{"formula": "WO3", "sg": "P2_1/c, #14", "case": "interstitial arsenic (As(i))", "xc": "r2SCAN with HSE06 band edges + a hydrogenic model with r2SCAN's band mass", "remark": "a lower state may be missing; a charge may not be stable; the host's gap is unsure", "transition level ε(2+/3+) measured from the VBM [eV]": 3.00, "transition level ε(2+/3+) measured down from the CBM [eV]": 0.11}
{"formula": "hafnon (HfSiO4)", "case": "aluminum–silicon defect pair (Al(Si)–Si(Hf)), charge 0, spin 1/2, about C1 symmetry, nucleus: O with 2 Si at 1.64 to 1.93 Å and 1 Hf at 2.19 Å, 2.48 Å from the atom with the most spin", "xc": "r2SCAN on HSE06 geometries", "remark": "a lower, rearranged state exists", "¹⁷O NQCC [MHz]": 4.21, "local spin population from Voronoi analysis [electrons]": 0.015}
{"formula": "monoclinic HfO2", "sg": "P2_1/c, #14", "case": "tantalum–hydrogen defect pair (Ta(Hf)–H(i)), charge 0, atom: O with 1 Ta at 1.97 Å and 2 Hf at 2.09 to 2.18 Å, 2.0 Å from the defect", "xc": "r2SCAN ΔSCF", "remark": "such values missed their lab check", "O 1s BE shift referenced to the same crystallographic site in the pristine host [eV]": 0.33, "O 1s core-level shift with respect to the site-averaged pristine bulk value [eV]": 0.08, "initial-state O 1s binding-energy shift with respect to the corresponding site in the pristine crystal [eV]": 0.46, "screening contribution to the O 1s binding-energy shift with respect to the corresponding site in the pristine crystal [eV]": -0.13}
{"formula": "bare 4H-SiC(11-20)", "case": "etch step XeF2(g) → F (on 1 Si) + XeF (on 1 C) (XeF2 breaking its Xe-F bond), A = 1.07 nm² per surface cell", "xc": "r2SCAN+rVV10", "remark": "not checked against measurements", "energy change from the separated reactants to the product [eV]": -4.19}
{"formula": "the reaction SiFI2* → SiFI* + I* on Co/Si-terminated CoSi2(110)", "xc": "r2SCAN+rVV10//rev-vdW-DF2", "remark": "the same calculation in rev-vdW-DF2 missed its lab check", "activation energy from the adsorbed reactant [eV]": 0.03}
{"formula": "subsurface fluorine occupying an interstitial position in Sc-terminated ScSi(010)", "case": "axes c < a < b, the most weakly bound atom of an adsorbed layer of 10.3 F atoms/nm² (6 per cell), with the others left on the surface, most stable site 2.15 to 4.3 Å deep", "xc": "RPBE on rescaled rev-vdW-DF2 geometries", "remark": "the same calculation in rev-vdW-DF2 missed its lab check on pure metals", "energy relative to adsorbed F [eV]": 1.26}
{"formula": "Nb_Ir defect 0.8 Å beneath the Si-terminated (011) surface of IrSi", "case": "axis convention b < a < c", "xc": "rev-vdW-DF2", "remark": "this method missed its lab check on pure metals", "energy to replace one iridium atom with niobium using the elemental solids as reservoirs [eV]": 0.84, "segregation energy E_seg with respect to the same type of site at a depth of 3.5 Å (negative if this site is favoured) [eV]": 0.17}
{"formula": "Pd in place of one Al atom 4.4 Å below the Al/Ir-terminated IrAl(110) surface", "xc": "rev-vdW-DF2", "remark": "this method missed its lab check on pure metals", "energy to replace one aluminum atom with palladium using the elemental solids as reservoirs [eV]": 3.07}
{"formula": "SiH3N(CH3)2* splitting into N(CH3)2* and SiH3* on the (112) facet of tetragonal MoSi2, Si-terminated, with 16.9 Si per nm² preadsorbed", "case": "lateral cell area: 1.24 nm²", "xc": "rev-vdW-DF2", "remark": "this method missed its lab check on clean surfaces' barriers; the layer has a lower arrangement that the search missed; the surface itself rearranges; the layer rearranges into a lower form than its reference", "ETS relative to the gas-phase reactant [eV]": -0.73, "ΔEa,app (covered − clean), with gas-phase reference states [eV]": 0.11}
{"formula": "bare Rh(111) surface", "case": "ordered monolayer of the thiol C11H24S (R-SH → RS* + ½ H2, R = undecyl), molecules packed at 4.02 per nm², 1 to a cell", "xc": "rev-vdW-DF2", "remark": "this kind of calculation missed its lab check; such changes were mostly too negative", "WF shift vs. uncoated substrate [eV]": -1.60}
{"formula": "Ni2Si", "sg": "Pnma, #62", "case": "beryllium diffusing by the vacancy mechanism, at a Ni lattice site with a paired Ni vacancy, cell axes ordered b < a < c", "xc": "RPBE on r2SCAN geometries", "remark": "the same calculation in r2SCAN missed its lab check", "activation energy of diffusion at a fixed vacancy concentration [eV]": 0.86}
{"formula": "ordered Ga0.75Al0.25P", "sg": "P-43m, #215", "case": "substitutional lithium on the gallium site (Li(Ga)), chemically ordered alloy, growth conditions giving the lowest formation energy, Δμ(Li) = -1.19 eV, Δμ(Ga) = -0.94 eV with respect to elemental Li and Ga", "xc": "r2SCAN with HSE06 band edges", "remark": "not checked against measurements", "energy of formation for net charge -1 with the electron chemical potential at the VBM [eV]": 2.98, "energy of formation for net charge -2 with the electron chemical potential at the VBM [eV]": 3.74, "energy of defect formation with the Fermi level at the gap centre [eV]": 1.45}
{"formula": "bare Ni(111) surface", "case": "ordered monolayer of the sulfonic acid C8H18O3S (R-SO3H → RSO3* + ½ H2, R = octyl), molecules packed at 3.21 per nm², 1 to a cell", "xc": "rev-vdW-DF2", "remark": "this kind of calculation missed its lab check", "molecular layer thickness, taken as the vertical distance from the uncoated surface's top atom to the layer's top atom, H not counted [angstrom]": 8.6}
{"formula": "otherwise H-passivated Si(001)-2×1 surface", "case": "reaction PCl3(g) → PCl2* + Cl* (dissociative adsorption) at neighbouring atoms of two dimers in one row (bare Si and bare Si), lateral cell area of 2.36 nm²", "xc": "r2SCAN+rVV10", "remark": "this method missed its lab check on barriers", "activation barrier relative to the adsorbed state [eV]": 0.11, "ETS − E(separated reactants) [eV]": -1.00, "reverse activation energy [eV]": 2.29}
{"formula": "rutile SnO2", "case": "substitutional cadmium on the tin site (Cd(Sn)), 0 charge state, total spin 1, close to D2h", "xc": "PBEsol on HSE06 geometries", "remark": "such values missed their lab check; not corrected for spin contamination; values under 150 MHz may be the supercell's", "DSS [MHz]": -661, "magnitude of the zero-field splitting parameter E (spin-spin contribution only) [MHz]": 28}
{"formula": "polar orthorhombic (Pca21) ZrO2 with La on 12.5% of the cation sites and compensating vacancies on 3.12% of the O sites", "case": "clamped to the polar phase's (001) plane at -2% biaxial strain, in its own lowest orientation, one quasi-random Zr28La4O62 cell", "xc": "r²SCAN", "remark": "not checked against measurements; the best-oriented polar phase is strongly distorted", "smallest pseudocubic lattice constant [angstrom]": 5.047, "intermediate edge length of the pseudocubic cell [angstrom]": 5.190, "max(apc, bpc, cpc) [angstrom]": 5.348}
{"formula": "BiSbTe3", "sg": "P2/m, #10", "case": "substitutional magnesium on the bismuth site (Mg(Bi)), ordered alloy, elemental reference states for all atomic chemical potentials", "xc": "rev-vdW-DF2 with HSE06 band edges", "remark": "an unsure finite-size correction; not checked against measurements", "energy of defect formation with the Fermi level at the gap centre [eV]": -1.18, "stable charge state q at midgap EF [e]": -1}
{"formula": "amorphous solid Ta48Si12C40", "case": "melt-and-quench method", "xc": "GGA-PBEsol", "remark": "some light atoms bonded to each other; a learned potential made the glass", "DOS(EF) [states/(eV atom)]": 0.35}
{"formula": "Al2O3 (amorphous) on WSe2 (monolayer)", "case": "Al atom (bonded to 4 O at 1.68 to 1.84 Å; 1.7 Å from the defect's centre; 2.4 Å into the amorphous Al2O3 from the interface) at an O dangling bond (backed by two Al) (charge -1; 1.5 Å into the amorphous Al2O3 from the interface) in a stack", "xc": "PBEsol ΔSCF on HSE06+D3(BJ) geometries", "remark": "atoms' shifts narrowly missed their lab check; one small model of the interface; the frozen core made Al's shifts 12% off in test molecules", "ΔBE(Al 2p) vs. the interior mean of defect-free amorphous Al2O3 [eV]": -0.73, "initial-state Al 2p CLS vs. the mean line of the defect-free a-Al2O3 interior [eV]": -0.76, "Al 2p binding energy shift arising from final-state effects, relative to the average line inside the amorphous Al2O3 in the absence of the defect [eV]": 0.03}
{"formula": "GaN", "case": "germanium–manganese defect pair (Ge(Ga)–Mn(Ga)), charge 0, spin 5/2, about C1 symmetry, nucleus: Ga with 4 N at 1.91 to 1.96 Å, 3.18 Å from the atom with the most spin, the higher in isotropic coupling's size of 2 such", "xc": "HSE", "remark": "the isotropic part lacks core polarization", "smallest-magnitude principal value of the ⁶⁹Ga hyperfine tensor [MHz]": 7.81, "gallium-69 hyperfine parameter along the principal axis of second-strongest coupling [MHz]": 8.51, "largest-magnitude principal value of the ⁶⁹Ga hyperfine tensor [MHz]": 10.1}
{"formula": "SiO2/Al0.25Ga0.75N (polar faces)", "case": "added O atom (bonded to 1 Al at 1.80 Å and 2 Ga at 1.90 to 1.92 Å; 1.1 Å into the Al0.25Ga0.75N from the interface at the N face (000-1) of Al0.25Ga0.75N) at an N dangling bond (backed by two Ga and one Al) with O in place of the N (charge 0; 1.1 Å into the Al0.25Ga0.75N from the interface at the N face (000-1) of Al0.25Ga0.75N) in a stack", "xc": "HSE", "remark": "one small model of the interface", "ground-state intrinsic atomic orbital charge q_IAO of O [e]": -0.78}
{"formula": "gas-phase protolysis Cu(acac)2 + CH3CH(CH3)OH → Cu(CH3CH(CH3)O)(acac) + Hacac", "case": "Hacac: acetylacetone (enol), acac: acetylacetonate", "xc": "collision-limit rate theory on PW6B95-D3(BJ)//ωB97X-D3(BJ)", "remark": "the same calculation in ωB97M-V missed its lab check on rates; no saddle was found, and the real rate may be far lower", "common logarithm of an upper bound on the second-order rate coefficient in cm³ molecule⁻¹ s⁻¹ at 100 °C in the infinite-pressure limit": -21.9, "common logarithm of an upper bound on the second-order rate coefficient in cm³ molecule⁻¹ s⁻¹ at 200 °C in the infinite-pressure limit": -19.0, "common logarithm of an upper bound on the second-order rate coefficient in cm³ molecule⁻¹ s⁻¹ at 300 °C in the infinite-pressure limit": -17.2, "common logarithm of an upper bound on the second-order rate coefficient in cm³ molecule⁻¹ s⁻¹ at 400 °C in the infinite-pressure limit": -15.9}
{"formula": "a-InGaO (In:Ga = 1:1)", "case": "In atom (bonded to 6 O at 2.07 to 2.32 Å), defect-free, melt-quenched sample 5", "xc": "LAK on r2SCAN geometries", "remark": "such values missed their lab check, which had only other elements; a learned potential made the glass", "¹¹⁵In NMR quadrupolar coupling parameter C_Q [MHz]": -278}
{"formula": "NbSi2", "sg": "P6_222, #180", "case": "one extra Ga atom, on a Si site, having kicked out the Si atom", "xc": "r²SCAN", "Ga site moment, m(Ga) [μ_B]": 0, "trace of the relaxation volume tensor [Å^3]": 20.1, "minimum Ga-Si distance [angstrom]": 2.26, "minimum Ga-Nb distance [angstrom]": 2.52}
{"formula": "a-InGaO (In:Ga = 2:1)", "case": "48 In atoms, defect-free, melt-quenched sample 8", "xc": "r2SCAN with semicore states", "remark": "such values missed their lab check, which had only other elements; a learned potential made the glass", "site-averaged absolute value of C_Q for ¹¹⁵In (all In sites) [MHz]": 234, "mean absolute ¹¹⁵In C_Q of the 14 InO5 sites [MHz]": 241, "mean absolute ¹¹⁵In C_Q of the 30 InO6 sites [MHz]": 233, "mean absolute ¹¹⁵In C_Q of the 4 InO7 sites [MHz]": 221}
{"formula": "zinc-blende InP", "sg": "F-43m", "case": "Mg on In's site next to P on In's site, charge 0, spin 1/2, about C1 symmetry", "xc": "HSE", "total spin population on the In atoms [electrons]": 0.14, "total spin population on the Mg atoms [electrons]": 0.00, "total spin population on the P atoms [electrons]": 0.85}
{"formula": "Ge dangling bond back-bonded to two Ge and one O near the SiO2/Ge(001) interface", "case": "0.6 Å into the Ge from interface 1, total charge 0, reaction: Ge• + HCl → Ge-Cl + H", "xc": "HSE", "remark": "one path at one site in one model; a route with other bond changes is lower; the released atom ends up bonded, not free; an end point may not be fully relaxed; may include a change elsewhere in the stack; more than one step, with one saddle converged; the path dips below its start; not checked against measurements", "forward energy barrier [eV]": 1.32}
{"formula": "LiNbO3", "sg": "R3c", "case": "LiNbO3-type structure, in biaxial tension in (11-20), equal strains in the plane, free along its normal", "xc": "GGA-PBEsol", "remark": "not checked against measurements; in r2SCAN an instability sets in before the peak", "first-peak true stress of the perfect crystal in biaxial tension [GPa]": 13.2, "biaxial engineering strain at peak stress [%]": 14}
{"formula": "Ir(CH2CHCH2)3* → Ir(CH2CHCH2)2(CH2CCH2)* + H* on Ir(111) precovered with 3.7 NH/nm²", "case": "lateral cell area: 1.61 nm²", "xc": "optB88-vdW//rev-vdW-DF2", "remark": "the same calculation in rev-vdW-DF2 missed its lab check on clean surfaces' barriers; the layer rearranges into a lower form than its reference; counts from the reactant's rearranged layer; the top may be too high, as its layer is in a higher form than the reactant's; the search may have missed a lower arrangement of the layer; the barrier may be too low, as DFT didn't follow the whole path", "activation energy from the adsorbed reactant [eV]": 0.35}
{"formula": "GaP (space group F-43m) doped with 3.9×10²⁰ cm⁻³ O occupying 1.56% of the P sublattice", "case": "without spin-orbit coupling, periodic arrangement of neutral dopant atoms, undoped bulk r2SCAN cell dimensions", "xc": "LAK on r2SCAN geometries", "remark": "not checked against measurements", "cell volume times rms matrix element of the dopant potential between conduction states separated by 1.15 Å⁻¹ and lying 0.03 eV from the band edge [eV Å³]": 40}
{"formula": "gaseous Hf(CH2SiMe3)Cl3", "case": "name: trichloro(trimethylsilylmethyl)hafnium", "xc": "G0W0@ωB97X-D3(BJ)//ωB97X-D3(BJ)", "remark": "not checked against measurements", "binding energy of the occupied level numbered 7 from the HOMO, degenerate sets counted once [eV]": 13.1, "binding energy of the occupied level numbered 8 from the HOMO, degenerate sets counted once [eV]": 13.7, "binding energy of the occupied level numbered 9 from the HOMO, degenerate sets counted once [eV]": 13.8, "binding energy of the occupied level numbered 10 from the HOMO, degenerate sets counted once [eV]": 14.0, "binding energy of the occupied level numbered 11 from the HOMO, degenerate sets counted once [eV]": 14.4, "binding energy of the occupied level numbered 12 from the HOMO, degenerate sets counted once [eV]": 14.8}
{"formula": "amorphous multicomponent oxide with In, Ga and Zn cations in a mole ratio of 10:1:1", "case": "In atom (bonded to 5 O; 3.96 Å from the defect) at an O vacancy holding one H (charge +1; as H on metal; the missing O was bonded to 3 In and 1 Ga; nearest metals Ga at 1.9 Å, In at 2.3 Å, In at 2.5 Å, In at 2.8 Å and In at 3.5 Å)", "xc": "r²SCAN", "remark": "not checked against measurements; a learned potential made the glass; without the cell's charged background, about 0.2 eV higher per unit of positive charge; with the core hole its sign may differ", "initial-state In 1s core-level binding energy shift relative to the In average in the defect-free film [eV]": 0.31, "ΔEB(In 1s, initial state) with respect to the same site in the defect-free cell [eV]": -0.04}